First-principles data

According to PET-OMAD-S (machine-learned potential), cubic Rb₂Se has a bulk modulus of 14 GPa.